Simulation summary

crystal	system	theory	remark	result
(111) surface of silicon with one H atop every top-layer Si atom	etch step (*Si)3SiH + HF(g) + H2O(g) → (*Si)3SiF + H2(g) + H2O(g) (HF replacing H, with H2O as the proton's relay), surface area of 1.15 nm² per cell	transition-state theory on rev-vdW-DF2//r2SCAN+rVV10	r2SCAN+rVV10 missed its lab check on barriers	log10(k/s⁻¹) from the adsorbed state at 25 °C -6.8; log10(k/s⁻¹) from the adsorbed state at 250 °C 0.5; log10(k/s⁻¹) from the adsorbed state at 600 °C 4.4
α-cristobalite SiO2(101) terminated by 4.9 non-geminal single silanol groups per nm²	reaction O-H* + Sb(OEt)3 → O-Sb(OEt)2* + EtOH (first ligand exchange), A = 1.63 nm² per surface cell	transition-state theory on rev-vdW-DF2//r2SCAN+rVV10	r2SCAN+rVV10 missed its lab check on barriers; a lower path may exist	log10(k/s⁻¹) from the adsorbed state at 100 °C 6.5; log10(k/s⁻¹) from the adsorbed state at 200 °C 7.7; log10(k/s⁻¹) from the adsorbed state at 300 °C 8.6; log10(k/s⁻¹) from the adsorbed state at 400 °C 9.2